Relaxed structures from a DFT study of these cases:
- a Ga dangling bond (backed by three N) with added O near the interface of Al2O3 on Al0.25Ga0.75N(0001)
- a Ga dangling bond (backed by three N) near the interface of Al2O3 on Al0.25Ga0.75N(0001)

They can include metastable forms and reference structures, such as a clean host or a free molecule. Learned potentials proposed many of the starting structures, and made any amorphous part.

A periodic cell (Al71Ga56H3N75O80, charge +1), relaxed in r2SCAN:
285
Lattice="11.4785 0 0 -0.4415 11.47 0 -0.3357 -0.4538 23.5157" pbc="T T T"
N 3.488 0.883 0.018
N 5.576 3.173 0.057
N 2.527 3.996 0.121
N 10.943 4.792 0.11
N 7.84 5.491 0.079
N 0.797 10.088 0.063
N 0.351 1.681 0.197
N 8.718 2.395 0.153
N 4.708 6.286 0.213
N 6.917 8.588 0.188
N 6.531 0.16 0.317
N 1.73 7.079 0.278
N 10.035 7.839 0.327
N 3.943 9.324 0.256
N 9.109 10.918 0.332
Al 5.169 1.452 0.728
Ga 2.177 2.175 0.718
Ga 10.47 3.005 0.744
Ga 7.344 3.715 0.683
Ga 4.317 4.461 0.766
Ga 1.214 5.253 0.796
Ga 9.568 5.999 0.806
Ga 6.535 6.761 0.781
Al 3.48 7.572 0.845
Ga 0.349 8.352 0.849
Ga 2.56 10.62 0.755
Ga 10.952 11.337 0.803
Al 8.277 0.715 0.878
Ga 8.662 9.09 0.897
Al 5.659 9.833 0.857
N 5.163 1.392 2.676
N 2.143 2.17 2.699
N 10.506 2.972 2.704
N 7.389 3.728 2.693
N 4.306 4.491 2.73
N 6.515 6.801 2.741
N 3.389 7.561 2.734
N 5.652 9.894 2.748
N 2.543 10.67 2.722
N 10.94 11.374 2.749
N 8.232 0.685 2.76
N 1.231 5.306 2.754
N 9.605 6.018 2.766
N 0.385 8.31 2.793
N 8.717 9.094 2.817
Al 6.495 0.185 3.34
Al 3.434 0.932 3.335
Ga 5.628 3.19 3.316
Ga 2.537 3.975 3.339
Ga 4.742 6.285 3.349
Ga 3.86 9.367 3.345
Ga 0.358 1.698 3.352
Ga 8.729 2.474 3.351
Ga 10.944 4.747 3.375
Ga 7.825 5.503 3.353
Al 1.674 7.048 3.373
Ga 10.062 7.812 3.381
Ga 6.945 8.584 3.404
Ga 0.8 10.119 3.396
Ga 9.157 10.895 3.39
N 6.513 0.188 5.245
N 3.396 0.904 5.254
N 0.303 1.728 5.313
N 8.774 2.485 5.315
N 5.634 3.221 5.278
N 2.533 3.983 5.293
N 10.919 4.714 5.337
N 7.804 5.554 5.31
N 4.785 6.323 5.307
N 1.654 7.045 5.272
N 10.026 7.852 5.335
N 3.829 9.396 5.3
N 0.815 10.138 5.345
N 9.162 10.851 5.348
N 6.982 8.574 5.357
Ga 8.275 0.689 5.927
Ga 5.163 1.436 5.902
Ga 2.088 2.199 5.945
Al 10.498 2.967 5.944
Ga 7.404 3.743 5.907
Ga 4.308 4.516 5.887
Ga 1.214 5.266 5.947
Ga 9.601 6.039 5.913
Al 6.518 6.819 5.902
Ga 3.418 7.591 5.913
Ga 0.339 8.339 5.938
Al 8.725 9.101 5.934
Ga 5.622 9.876 5.912
Al 2.54 10.643 5.928
Ga 11.377 -0.072 5.967
N 4.261 4.508 7.826
N 6.522 6.827 7.787
N 8.746 9.123 7.837
N 2.557 10.622 7.829
N -0.074 -0.038 7.932
N 8.276 0.725 7.897
N 5.152 1.459 7.855
N 2.049 2.238 7.92
N 10.492 2.921 7.857
N 7.428 3.722 7.861
N 1.245 5.24 7.919
N 9.615 6.033 7.854
N 3.424 7.636 7.864
N 0.342 8.333 7.887
N 5.575 9.889 7.862
Al 8.742 2.479 8.449
Ga 5.619 3.251 8.442
Ga 7.835 5.548 8.45
Ga 4.749 6.312 8.411
Ga 6.954 8.631 8.441
Ga 6.489 0.201 8.498
Ga 3.386 0.936 8.52
Al 2.562 3.98 8.475
Ga 10.903 4.738 8.502
Ga 1.672 7.066 8.507
Ga 10.053 7.814 8.508
Al 3.845 9.39 8.472
Ga 0.8 10.111 8.546
Ga 9.185 10.906 8.522
Al 0.325 1.704 8.551
N 8.763 2.536 10.341
N 4.76 6.295 10.328
N 5.594 3.292 10.373
N 2.638 3.993 10.378
N 7.813 5.584 10.383
N 6.931 8.717 10.374
N 3.845 9.43 10.366
N 6.451 0.215 10.469
N 3.365 0.907 10.488
N 0.295 1.7 10.496
N 10.87 4.723 10.466
N 1.685 7.048 10.477
N 10.054 7.795 10.451
N 0.834 10.069 10.511
N 9.183 10.931 10.504
Ga 7.38 3.786 10.928
Ga 1.23 5.217 10.893
Ga 8.248 0.741 11.007
Ga 5.121 1.537 11.048
Al 4.357 4.579 10.983
Ga 6.493 6.88 10.956
Ga 3.487 7.613 10.978
Ga 8.728 9.123 11.025
Al 5.582 9.914 10.996
Ga 2.078 2.248 11.081
Al 10.461 2.961 11.068
Al 2.547 10.615 11.117
Ga -0.06 -0.15 11.223
Ga 9.538 6.031 11.163
Ga 0.336 8.275 11.152
O 8.049 1.322 12.719
O 4.659 4.775 12.739
O 1.171 5.001 12.716
O 6.61 7.34 12.719
O 5.348 9.897 12.733
O 4.746 2.046 12.848
O 7.292 3.688 12.766
O 3.869 7.496 12.776
O 9.066 8.968 12.838
O 10.42 2.988 12.867
O 2.596 10.774 12.91
O 1.874 2.432 12.994
O 9.031 6.122 12.981
O 0.232 7.877 13.044
O -0.244 10.736 13.015
Al 5.68 3.437 13.617
Al 8.17 7.632 13.566
Al 8.673 2.749 13.681
Al 0.494 3.579 13.68
Al 5.334 8.279 13.701
Al 3.959 6.048 13.797
Al 0.827 6.372 13.787
Al 4.173 10.713 13.836
Al 3.328 2.172 13.986
Al 10.585 9.171 13.965
Al 1.167 11.144 14.201
O -0.357 5.314 14.586
O 2.391 6.182 14.662
O 5.546 0.365 14.822
O 8.785 1.252 14.811
O 4.168 3.538 14.846
Al 9.331 5.645 14.757
O 6.975 8.533 14.759
O 5.106 6.753 14.904
O 4.245 9.282 14.867
O 3.113 0.688 14.99
O 6.729 2.844 15.013
O 9.018 3.894 14.992
O 9.618 7.563 14.976
O 0.489 0.774 15.113
O 0.765 9.629 15.122
O 9.493 10.145 15.156
Al 10.247 0.377 15.342
Al 7.052 1.034 15.425
O 0.876 3.341 15.412
O 7.527 5.809 15.487
Al 8.002 9.504 15.869
Al 6.518 7.191 16.004
Al 7.522 4.085 16.136
Al -0.112 4.722 16.333
Al 4.522 0.743 16.351
Al 2.347 6.346 16.433
O 7.237 10.95 16.435
Al 0.592 1.926 16.58
Al 4.342 3.856 16.584
Al 4.041 9.017 16.56
O 9.745 5.646 16.799
O 2.523 8.091 16.75
Al 1 9.102 16.779
O 10.376 1.21 16.866
O 0.725 6.14 16.875
Al 9.67 7.433 16.893
O 6.161 1.336 17.025
O 7.998 8.11 16.977
O 3.814 2.257 17.126
O 5.94 4.393 17.19
O 5.319 7.923 17.216
O 3.261 5.104 17.292
O 10.815 8.758 17.295
O 3.957 10.651 17.302
O -0.2 3.393 17.558
O 8.492 3.669 17.646
Al 7.152 0.278 17.937
O 1.536 1.33 18.035
Al 9.614 2.36 17.961
O 1.573 9.8 18.37
Al 9.08 5.22 18.541
O 8.481 1.091 18.657
Al 3.249 2.213 18.801
O 9.733 7.082 18.846
Al 5.072 7.565 18.938
Al 5.895 4.525 19.008
Al 10.279 9.193 18.965
Al 1.524 -0.098 19.121
O 5.898 10.7 19.103
O 2.107 3.585 19.224
Al 2.929 5.211 19.245
O 8.682 10 19.204
Al 4.085 10.555 19.22
O -0.63 10.907 19.19
Al 0.279 3.344 19.345
O 4.659 5.897 19.293
O 3.746 8.714 19.269
O 1.686 6.548 19.357
O 3.409 0.515 19.488
O 10.55 2.05 19.499
O 4.794 3.178 19.516
O 10.637 4.818 19.509
Al 1.945 8.351 19.525
Al 9.845 0.373 19.564
O 7.524 5.097 19.559
Al -0.183 6.556 19.688
Al 7.106 9.591 19.723
O 6.495 7.997 19.808
O 0.114 8.413 19.95
O 1.583 -0.354 21.029
O 6.698 1.972 21.233
O 0.542 3.508 21.228
O 3.042 5.033 21.177
O 3.985 10.515 21.202
O 9.284 0.512 21.293
O 2.041 8.573 21.348
O 3.409 2.2 21.435
Al 5.214 2.847 21.384
O 5.788 4.662 21.438
Al 3.188 0.367 21.546
O 8.918 3.753 21.473
Al 7.58 5.032 21.491
O 10.813 6.277 21.457
O 7.23 9.66 21.497
O 8.011 6.823 21.605
O 4.818 7.542 21.602
O 10.016 9.184 21.626
Al 0.466 9.505 21.624
Al 2.236 3.548 21.748
Al 10.582 4.454 21.695
Al 6.617 7.978 21.749
Al 8.325 2.022 21.764
Al 4.465 5.8 21.857
Al 3.664 8.907 21.902
Al 9.622 7.446 22.011
Al 8.74 10.381 22.026
H 0.01 1.205 22.69
H 6.22 -0.311 22.806
H 1.359 6.65 22.772

A periodic cell (Al71Ga56H3N75O80, charge +1), relaxed in r2SCAN:
285
Lattice="11.4785 0 0 -0.4415 11.47 0 -0.3357 -0.4538 23.5157" pbc="T T T"
N 3.502 0.889 0.024
N 2.54 3.996 0.127
N 10.947 4.787 0.102
N 7.845 5.487 0.083
N 0.801 10.091 0.059
N 0.364 1.679 0.199
N 8.723 2.392 0.167
N 4.711 6.283 0.217
N 6.924 8.581 0.19
N 6.538 0.148 0.333
N 5.607 3.163 0.347
N 1.736 7.077 0.272
N 10.041 7.84 0.319
N 3.949 9.326 0.251
N 9.115 10.918 0.333
Ga 2.188 2.174 0.735
Ga 10.485 3 0.748
Ga 7.393 3.724 0.739
Al 5.172 1.406 0.791
Ga 4.307 4.48 0.807
Ga 1.216 5.252 0.797
Ga 9.579 6 0.805
Ga 6.543 6.757 0.791
Al 3.484 7.576 0.847
Ga 0.355 8.351 0.845
Ga 2.564 10.618 0.757
Ga 10.958 11.335 0.807
Al 8.284 0.708 0.894
Ga 8.67 9.086 0.9
Al 5.667 9.821 0.865
N 5.17 1.37 2.724
N 2.157 2.166 2.707
N 10.519 2.966 2.705
N 7.413 3.726 2.74
N 6.524 6.795 2.748
N 3.398 7.56 2.734
N 2.551 10.666 2.721
N 8.241 0.678 2.772
N 4.311 4.492 2.77
N 1.239 5.302 2.752
N 9.615 6.013 2.762
N 0.395 8.305 2.786
N 8.726 9.087 2.817
N 5.662 9.885 2.752
N 10.95 11.369 2.75
Ga 5.638 3.182 3.328
Al 6.51 0.167 3.363
Al 3.434 0.922 3.358
Ga 0.369 1.693 3.355
Ga 8.752 2.461 3.368
Ga 2.535 3.973 3.356
Ga 10.951 4.746 3.377
Ga 7.842 5.512 3.37
Ga 4.751 6.294 3.367
Al 1.682 7.045 3.373
Ga 10.075 7.807 3.38
Ga 6.954 8.579 3.41
Ga 3.868 9.365 3.353
Ga 0.81 10.111 3.396
Ga 9.17 10.885 3.396
N 6.526 0.175 5.259
N 3.405 0.896 5.27
N 0.318 1.722 5.311
N 8.789 2.474 5.328
N 5.648 3.213 5.292
N 2.545 3.977 5.304
N 10.932 4.708 5.336
N 7.817 5.545 5.323
N 4.797 6.317 5.319
N 1.668 7.039 5.269
N 10.04 7.838 5.33
N 3.842 9.39 5.304
N 0.83 10.128 5.341
N 9.177 10.838 5.349
N 6.991 8.563 5.359
Ga 8.29 0.672 5.932
Ga 5.177 1.425 5.913
Al 10.518 2.961 5.944
Ga 7.418 3.734 5.912
Ga 4.321 4.508 5.895
Ga 9.618 6.029 5.922
Al 6.533 6.811 5.913
Ga 3.428 7.586 5.92
Ga 0.352 8.331 5.937
Al 8.739 9.082 5.928
Ga 5.633 9.864 5.926
Al 2.552 10.631 5.936
Ga -0.082 -0.081 5.961
Ga 2.099 2.191 5.955
Ga 1.227 5.262 5.951
N 4.276 4.5 7.832
N 6.538 6.812 7.797
N 8.757 9.093 7.82
N 2.572 10.613 7.835
N -0.052 -0.045 7.916
N 8.293 0.707 7.897
N 5.168 1.447 7.866
N 2.062 2.232 7.928
N 10.511 2.912 7.853
N 7.443 3.708 7.868
N 1.261 5.236 7.919
N 9.627 6.016 7.86
N 3.439 7.633 7.867
N 0.354 8.326 7.883
N 5.59 9.882 7.876
Al 8.764 2.462 8.422
Ga 5.631 3.242 8.445
Ga 4.761 6.308 8.414
Ga 6.969 8.619 8.445
Ga 6.504 0.195 8.509
Ga 3.398 0.928 8.524
Al 2.575 3.977 8.479
Ga 10.923 4.729 8.508
Ga 7.849 5.533 8.466
Ga 1.685 7.064 8.507
Ga 10.069 7.798 8.506
Al 3.858 9.384 8.483
Ga 0.811 10.104 8.548
Ga 9.211 10.87 8.484
Al 0.336 1.691 8.552
N 8.789 2.545 10.316
N 4.771 6.293 10.327
N 5.606 3.283 10.374
N 2.654 3.991 10.382
N 7.822 5.554 10.405
N 10.073 7.77 10.447
N 6.941 8.701 10.376
N 3.862 9.429 10.378
N 9.214 10.87 10.429
N 6.483 0.221 10.508
N 3.377 0.903 10.492
N 0.304 1.687 10.496
N 10.902 4.714 10.465
N 1.701 7.054 10.473
N 0.844 10.07 10.509
Ga 8.306 0.691 10.934
Ga 7.391 3.754 10.945
Ga 1.251 5.226 10.895
Al 4.378 4.577 10.977
Ga 6.505 6.865 10.962
Ga 3.499 7.606 10.987
Ga 8.75 9.096 11.004
Al 5.602 9.9 11.004
Ga 5.122 1.539 11.055
Ga 2.085 2.246 11.073
Al 10.489 2.949 11.086
Ga 0.347 8.279 11.145
Al 2.551 10.612 11.12
Ga -0.08 -0.161 11.217
Ga 9.562 6.014 11.159
O 8.941 1.263 12.515
O 4.745 4.784 12.72
O 1.272 5.072 12.729
O 6.609 7.33 12.725
O 5.354 9.885 12.74
O 7.325 3.449 12.767
O 3.868 7.462 12.788
O 9.058 8.966 12.826
O 4.748 2.042 12.865
O 10.53 3.176 12.864
O 2.6 10.784 12.914
O 1.891 2.468 12.984
O 9.04 6.123 12.974
O 0.243 7.909 13.045
O -0.238 10.72 13.001
Al 8.835 2.731 13.611
Al 5.701 3.429 13.61
Al 8.167 7.631 13.565
Al 0.58 3.657 13.681
Al 5.325 8.257 13.704
Al 3.969 6.001 13.816
Al 0.866 6.428 13.792
Al 4.174 10.702 13.828
Al 3.323 2.199 13.989
Al 10.565 9.19 13.952
Al 1.142 11.169 14.194
O -0.315 5.363 14.596
Al 9.36 5.652 14.73
O 2.405 6.215 14.701
O 5.529 0.375 14.821
O 8.668 1.287 14.779
O 4.1 3.635 14.798
O 6.965 8.541 14.758
O 5.11 6.742 14.915
O 4.236 9.278 14.866
O 3.076 0.719 14.995
O 9.019 3.896 14.954
O 9.634 7.587 14.968
O 0.422 0.814 15.055
O 6.603 2.902 15.104
O 0.766 9.671 15.143
O 9.464 10.174 15.137
Al 10.165 0.42 15.293
O 0.901 3.371 15.419
O 7.561 5.845 15.445
Al 7.001 1.095 15.465
Al 7.984 9.525 15.861
Al 6.522 7.195 15.998
Al 7.536 4.123 16.09
Al 4.493 0.74 16.335
Al -0.099 4.74 16.336
O 7.225 10.97 16.444
Al 0.551 1.933 16.535
Al 4.36 3.899 16.535
Al 2.343 6.362 16.462
Al 4.032 9.021 16.557
O 10.337 1.228 16.835
O 9.751 5.659 16.79
O 2.509 8.108 16.778
Al 0.996 9.138 16.791
O 0.733 6.131 16.939
Al 9.67 7.451 16.873
O 3.804 2.292 17.044
O 7.999 8.125 16.971
O 6.116 1.325 17.064
O 5.945 4.503 17.134
O 5.318 7.94 17.216
O 3.273 5.117 17.304
O 10.813 8.773 17.302
O 3.931 10.657 17.298
O -0.215 3.394 17.547
O 8.476 3.69 17.627
Al 7.143 0.278 17.945
Al 9.599 2.373 17.946
O 1.534 1.32 17.986
O 1.571 9.824 18.39
Al 9.079 5.237 18.527
O 8.459 1.116 18.669
Al 3.149 2.197 18.663
O 9.729 7.089 18.846
Al 5.905 4.607 18.918
Al 5.069 7.593 18.937
Al 10.267 9.198 18.97
Al 1.508 -0.086 19.131
O 5.883 10.707 19.113
O 2.098 3.578 19.201
Al 2.936 5.211 19.231
O 8.67 10.017 19.205
Al 4.066 10.575 19.211
O -0.641 10.917 19.208
Al 0.265 3.357 19.336
O 4.664 5.925 19.296
O 3.743 8.731 19.278
O 4.805 3.23 19.377
O 1.697 6.551 19.377
O 3.404 0.567 19.476
O 10.55 2.053 19.486
O 10.628 4.82 19.506
Al 1.944 8.358 19.527
Al 9.828 0.387 19.564
O 7.515 5.109 19.554
Al -0.18 6.561 19.679
Al 7.097 9.603 19.731
O 6.495 8.006 19.811
O 0.113 8.419 19.948
O 1.594 -0.321 21.035
Al 5.197 2.881 21.098
O 0.557 3.514 21.222
O 3.057 5.021 21.159
O 3.979 10.533 21.19
O 9.253 0.522 21.293
O 6.64 1.974 21.303
O 2.041 8.593 21.347
O 10.81 6.275 21.45
O 3.499 2.24 21.465
O 8.905 3.743 21.468
O 5.77 4.623 21.452
Al 7.57 5.024 21.498
O 7.226 9.663 21.505
Al 3.211 0.391 21.558
O 8.005 6.815 21.606
O 4.817 7.539 21.607
O 10.012 9.19 21.618
Al 0.469 9.522 21.624
Al 10.581 4.45 21.691
Al 8.3 2.024 21.788
Al 2.252 3.554 21.76
Al 6.618 7.978 21.754
Al 4.465 5.795 21.863
Al 3.667 8.917 21.896
Al 9.622 7.446 22.004
Al 8.737 10.386 22.03
H 0.03 1.204 22.692
H 6.214 -0.308 22.822
H 1.364 6.649 22.767

A periodic cell (Al71Ga56H3N75O80, charge +1), relaxed in r2SCAN:
285
Lattice="11.4785 0 0 -0.4415 11.47 0 -0.3357 -0.4538 23.5157" pbc="T T T"
N 3.494 0.894 0.018
N 5.58 3.185 0.049
N 2.531 4.005 0.123
N 10.951 4.801 0.115
N 7.845 5.502 0.076
N 0.801 10.1 0.064
N 0.356 1.69 0.204
N 8.724 2.406 0.162
N 4.713 6.298 0.207
N 6.921 8.602 0.192
N 6.538 0.173 0.326
N 1.737 7.09 0.278
N 10.041 7.852 0.331
N 3.95 9.34 0.257
N 9.113 10.93 0.337
Al 5.176 1.465 0.731
Ga 2.183 2.186 0.723
Ga 7.352 3.727 0.694
Ga 10.477 3.015 0.752
Ga 4.323 4.473 0.767
Ga 1.222 5.262 0.8
Ga 9.574 6.007 0.809
Ga 6.541 6.772 0.781
Al 3.488 7.583 0.844
Ga 0.356 8.361 0.848
Ga 2.565 10.632 0.759
Ga 10.956 11.346 0.808
Al 8.285 0.728 0.889
Ga 8.668 9.1 0.903
Al 5.667 9.847 0.864
N 5.175 1.4 2.683
N 2.157 2.177 2.703
N 10.516 2.978 2.712
N 7.4 3.733 2.701
N 4.319 4.498 2.731
N 6.525 6.807 2.741
N 3.401 7.569 2.734
N 2.555 10.678 2.725
N 8.243 0.692 2.774
N 1.242 5.313 2.757
N 9.614 6.022 2.767
N 0.397 8.315 2.793
N 8.727 9.101 2.825
N 5.664 9.904 2.756
N 10.95 11.379 2.757
Al 6.506 0.193 3.349
Al 3.446 0.94 3.336
Ga 0.37 1.708 3.347
Ga 5.639 3.201 3.322
Ga 2.55 3.985 3.337
Ga 4.754 6.292 3.349
Ga 3.872 9.373 3.344
Ga 8.738 2.484 3.359
Ga 10.954 4.757 3.374
Ga 7.834 5.512 3.356
Al 1.686 7.053 3.369
Ga 10.073 7.815 3.376
Ga 6.953 8.587 3.404
Ga 0.813 10.121 3.39
Ga 9.167 10.9 3.395
N 6.532 0.188 5.264
N 3.414 0.905 5.261
N 0.323 1.733 5.311
N 8.79 2.482 5.336
N 5.649 3.22 5.291
N 2.55 3.987 5.295
N 10.935 4.717 5.34
N 7.817 5.553 5.317
N 4.802 6.323 5.312
N 1.672 7.046 5.271
N 10.042 7.847 5.333
N 3.849 9.395 5.302
N 0.838 10.133 5.342
N 6.995 8.571 5.363
N 9.18 10.849 5.365
Ga -0.067 -0.071 5.944
Ga 8.296 0.688 5.93
Ga 5.178 1.438 5.907
Ga 2.107 2.205 5.936
Al 10.521 2.972 5.938
Ga 7.417 3.747 5.913
Ga 4.324 4.518 5.885
Ga 1.232 5.266 5.94
Ga 9.614 6.035 5.912
Al 6.535 6.815 5.907
Ga 3.436 7.588 5.909
Ga 0.355 8.334 5.929
Al 8.742 9.087 5.923
Ga 5.638 9.87 5.913
Al 2.562 10.638 5.922
N 4.28 4.505 7.831
N 6.543 6.821 7.801
N 8.765 9.097 7.829
N 2.586 10.613 7.827
N -0.023 -0.038 7.911
N 5.17 1.446 7.878
N 2.069 2.243 7.919
N 10.519 2.924 7.856
N 7.445 3.713 7.88
N 1.265 5.239 7.92
N 9.627 6.022 7.861
N 3.443 7.632 7.863
N 0.357 8.324 7.884
N 5.597 9.886 7.876
N 8.315 0.713 7.955
Al 8.775 2.497 8.426
Ga 5.63 3.249 8.438
Ga 4.765 6.311 8.41
Ga 6.971 8.625 8.446
Ga 9.258 10.857 8.448
Ga 6.512 0.193 8.478
Ga 3.385 0.929 8.51
Al 0.348 1.706 8.533
Al 2.582 3.984 8.474
Ga 10.929 4.745 8.495
Ga 7.851 5.543 8.464
Ga 1.692 7.064 8.501
Ga 10.075 7.793 8.509
Al 3.863 9.377 8.48
Ga 0.836 10.094 8.53
N 8.825 2.545 10.348
N 4.775 6.295 10.331
N 5.596 3.292 10.377
N 2.658 3.997 10.389
N 7.823 5.549 10.415
N 6.949 8.724 10.382
N 3.848 9.39 10.375
N 9.349 10.841 10.436
N 6.193 0.197 10.505
N 3.298 0.903 10.481
N 0.29 1.702 10.494
N 10.896 4.74 10.47
N 1.696 7.041 10.474
N 10.067 7.771 10.459
N 0.889 10.031 10.496
Ga 8.655 0.766 10.83
Ga 7.38 3.751 10.928
Ga 1.253 5.228 10.894
Al 4.381 4.592 10.989
Ga 6.506 6.872 10.961
Ga 3.487 7.589 10.994
Ga 8.749 9.097 11.025
Al 5.57 9.854 11.045
Ga 4.986 1.602 11.058
Ga 2.06 2.264 11.079
Al 10.516 3.009 11.059
Al 2.573 10.593 11.125
Ga 0.054 -0.182 11.195
Ga 9.547 6.027 11.188
Ga 0.348 8.258 11.152
O 7.186 0.186 11.671
O 7.332 3.367 12.735
O 4.745 4.759 12.746
O 1.172 5.015 12.721
O 6.591 7.318 12.728
O 3.837 7.418 12.798
O 9.058 8.95 12.835
O 5.257 9.796 12.755
O 4.692 2.055 12.867
O 10.396 3.011 12.866
O 2.585 10.787 12.923
O 1.85 2.456 12.991
O 9.005 6.093 13.017
O -0.239 10.722 12.988
O 0.235 7.878 13.052
Al 5.684 3.395 13.632
Al 8.146 7.628 13.569
Al 0.5 3.606 13.691
Al 5.29 8.227 13.726
Al 8.739 2.885 13.756
Al 3.966 5.98 13.835
Al 0.841 6.385 13.802
Al 4.149 10.668 13.849
Al 3.283 2.197 14.017
Al 10.576 9.176 13.966
Al 1.135 11.165 14.206
O 8.652 1.2 14.373
O -0.359 5.335 14.595
O 2.391 6.154 14.691
O 5.504 0.379 14.788
Al 9.336 5.696 14.822
O 6.955 8.535 14.761
O 4.147 3.573 14.856
O 5.1 6.731 14.929
O 4.217 9.259 14.901
O 3.053 0.727 15.023
O 0.405 0.807 15.027
O 9.608 7.596 14.99
O 6.721 2.893 15.057
O 9.042 3.932 15.083
O 0.744 9.653 15.129
O 9.473 10.187 15.104
Al 10.129 0.451 15.172
Al 7.03 1.048 15.362
O 0.875 3.356 15.408
O 7.523 5.834 15.518
Al 8.004 9.53 15.835
Al 6.507 7.215 16.026
Al 7.492 4.126 16.198
Al -0.117 4.734 16.344
Al 4.49 0.76 16.352
O 7.278 11.027 16.355
Al 0.515 1.921 16.528
Al 2.336 6.355 16.457
Al 4.335 3.878 16.608
Al 4.015 9.02 16.596
O 10.212 1.354 16.662
O 9.739 5.688 16.812
O 2.493 8.101 16.762
Al 0.98 9.131 16.788
O 0.717 6.143 16.898
Al 9.651 7.471 16.925
O 6.147 1.334 16.985
O 7.985 8.163 16.98
O 3.814 2.278 17.149
O 5.926 4.422 17.231
O 5.305 7.93 17.232
O 3.258 5.123 17.316
O 10.796 8.79 17.306
O 3.939 10.669 17.297
O -0.221 3.401 17.548
O 8.471 3.711 17.684
Al 7.155 0.292 17.894
O 1.455 1.297 17.948
Al 9.59 2.385 17.939
O 1.561 9.818 18.373
O 8.479 1.094 18.629
Al 9.077 5.249 18.569
Al 3.312 2.257 18.846
O 9.722 7.11 18.861
Al 5.065 7.582 18.96
Al 10.266 9.214 18.985
Al 1.502 -0.068 19.091
Al 5.896 4.554 19.061
O 5.892 10.718 19.065
O 2.107 3.58 19.217
O 8.666 10.02 19.209
Al 4.073 10.583 19.213
O -0.649 10.925 19.189
Al 0.272 3.349 19.33
Al 2.917 5.224 19.26
O 4.647 5.918 19.32
O 3.738 8.738 19.253
O 1.685 6.566 19.366
O 3.382 0.542 19.462
O 10.54 2.054 19.464
O 4.808 3.192 19.539
O 10.645 4.838 19.498
Al 1.939 8.374 19.527
Al 9.827 0.389 19.568
O 7.526 5.137 19.584
Al -0.182 6.573 19.695
Al 7.09 9.623 19.73
O 6.492 8.024 19.813
O 0.111 8.43 19.955
O 1.572 -0.331 21.02
O 6.708 1.986 21.232
O 0.537 3.511 21.218
O 3.034 5.04 21.18
O 3.976 10.54 21.183
O 9.282 0.531 21.295
O 2.043 8.6 21.347
O 3.406 2.209 21.427
Al 5.229 2.854 21.438
O 5.789 4.679 21.433
Al 3.173 0.383 21.55
O 8.926 3.769 21.476
Al 7.586 5.053 21.521
O 10.811 6.288 21.459
O 7.216 9.692 21.503
O 8.012 6.85 21.612
O 4.814 7.565 21.598
O 10.01 9.202 21.622
Al 0.466 9.529 21.627
Al 10.587 4.463 21.708
Al 8.327 2.041 21.778
Al 2.23 3.554 21.755
Al 6.618 8.001 21.758
Al 4.462 5.816 21.852
Al 3.665 8.932 21.905
Al 9.625 7.463 22.017
Al 8.736 10.4 22.033
H 0.015 1.214 22.698
H 6.236 -0.296 22.815
H 1.367 6.658 22.772
